crystal & functional & unscreened plasma energy of free electrons [eV] & lowest plasmon [eV] & width of clear window above plasmon [eV] & sunlight absorbed by an opaque piece [%] & daylight through a 10 nm film [%] & mean interband ε2 from 800 to 2500 nm \\
\hline
pyrite-type PdS$_{2}$ & r2SCAN & 4.74 & 1.84 & 0.00 & 45 & 52 & 16 \\